Q: What does HISS give for substitutional Cl on the O site in amorphous In-Zn-O (In:Zn = 1:2) (at an O site originally bonded to Zn at 1.95 Å, Zn at 2.03 Å, In at 2.12 Å, In at 2.51 Å) (remark: a learned potential made the glass; not checked against measurements; one site in one model)?
A: The Fermi level, counted upwards from the conduction band minimum, at which the ion takes two electrons and parts into a neutral O vacancy and a distant ion (charge +1) is 0.52 eV.

Task: estimate the DD-PBE0 result for F on O's site in amorphous InGaZnO4 (at an O site originally bonded to In at 2.06 Å, Zn at 2.16 Å, In at 2.21 Å, In at 2.24 Å) (remark: a learned potential made the glass; not checked against measurements; one site in one model).
Answer: Fermi level, counted upwards from the conduction band minimum, at which the ion takes two electrons and parts into a neutral O vacancy and a distant ion (charge +1) -0.15 eV

Task: estimate the r²SCAN result for substitutional Cl on the O site in amorphous In-Zn-O (In:Zn = 1:5) (at an O site originally bonded to Zn at 1.96 Å, Zn at 1.98 Å, Zn at 2.00 Å, In at 2.23 Å) (remark: a learned potential made the glass; not checked against measurements; one site in one model).
Answer: Fermi level, counted upwards from the conduction band minimum, at which the ion takes two electrons and parts into a neutral O vacancy and a distant ion (charge +1) 1.02 eV

Task: estimate the HISS result for chlorine incorporated in place of oxygen in an amorphous oxide of In, Ga and Zn in the atomic ratio 3:2:1 (at an O site originally bonded to Ga at 1.82 Å, Zn at 1.88 Å, In at 2.14 Å) (remark: a learned potential made the glass; not checked against measurements; one site in one model).
Answer: Fermi level, counted upwards from the conduction band minimum, at which the ion takes two electrons and parts into a neutral O vacancy and a distant ion (charge +1) 0.35 eV

Q: What does HSE06 give for the O-site Cl dopant in a-Ga2O3 (at an O site originally bonded to Ga at 1.90 Å, Ga at 1.90 Å, Ga at 1.98 Å) (remark: a learned potential made the glass; not checked against measurements; one site in one model)?
A: The Fermi level, counted upwards from the conduction band minimum, at which the ion takes two electrons and parts into a neutral O vacancy and a distant ion (charge +1) is -0.21 eV.

Task: estimate the r²SCAN result for chlorine incorporated in place of oxygen in an amorphous oxide of In, Ga and Zn in the atomic ratio 1:4:1 (at an O site originally bonded to Ga at 1.91 Å, Zn at 1.92 Å, In at 2.44 Å) (remark: a learned potential made the glass; not checked against measurements; one site in one model).
Answer: Fermi level, counted upwards from the conduction band minimum, at which the ion takes two electrons and parts into a neutral O vacancy and a distant ion (charge +1) 0.86 eV

Task: estimate the DD-PBE0 result for chlorine incorporated in place of oxygen in an amorphous oxide of In, Ga and Zn in the atomic ratio 2:3:1 (at an O site originally bonded to Ga at 1.84 Å, Ga at 1.87 Å, In at 2.07 Å) (remark: a learned potential made the glass; not checked against measurements; one site in one model; includes a lasting rearrangement of the glass).
Answer: Fermi level, counted upwards from the conduction band minimum, at which the ion takes two electrons and parts into a neutral O vacancy and a distant ion (charge +1) -0.45 eV

Task: estimate the HSE06 result for substitutional Cl on the O site in amorphous Ga-Zn-O (Ga:Zn = 1:1) (at an O site originally bonded to Ga at 1.83 Å, Ga at 1.84 Å, Zn at 1.98 Å) (remark: a learned potential made the glass; not checked against measurements; one site in one model; includes a lasting rearrangement of the glass).
Answer: Fermi level, counted upwards from the conduction band minimum, at which the ion takes two electrons and parts into a neutral O vacancy and a distant ion (charge +1) -0.03 eV

Task: estimate the HSE06 result for fluorine incorporated in place of oxygen in an amorphous oxide of In, Ga and Zn in the atomic ratio 1:2:1 (at an O site originally bonded to Ga at 1.88 Å, Ga at 1.93 Å, Ga at 1.98 Å) (remark: a learned potential made the glass; not checked against measurements; one site in one model).
Answer: Fermi level, counted upwards from the conduction band minimum, at which the ion takes two electrons and parts into a neutral O vacancy and a distant ion (charge +1) 0.86 eV

Q: What does HSE06 give for F on O's site in amorphous In-Ga-Zn oxide (In:Ga:Zn = 4:1:1) (at an O site originally bonded to Zn at 2.02 Å, In at 2.16 Å, In at 2.16 Å, In at 2.39 Å) (remark: a learned potential made the glass; not checked against measurements; one site in one model)?
A: The Fermi level, counted upwards from the conduction band minimum, at which the ion takes two electrons and parts into a neutral O vacancy and a distant ion (charge +1) is 0.84 eV.

Q: What does HSE06 (relaxed in HSE06) give for F on O's site in amorphous In-Ga oxide (In:Ga = 2:1) (at an O site originally bonded to Ga at 1.87 Å, Ga at 1.89 Å, In at 2.41 Å, In at 2.47 Å) (remark: a learned potential made the glass; not checked against measurements; one site in one model; includes a lasting rearrangement of the glass)?
A: The Fermi level, counted upwards from the conduction band minimum, at which the ion takes two electrons and parts into a neutral O vacancy and a distant ion (charge +1) is 0.94 eV.

Q: What does HISS give for substitutional F on the O site in amorphous In-Ga-O (In:Ga = 1:5) (at an O site originally bonded to Ga at 1.80 Å, Ga at 1.85 Å, Ga at 1.95 Å) (remark: a learned potential made the glass; not checked against measurements; one site in one model)?
A: The Fermi level, counted upwards from the conduction band minimum, at which the ion takes two electrons and parts into a neutral O vacancy and a distant ion (charge +1) is -0.38 eV.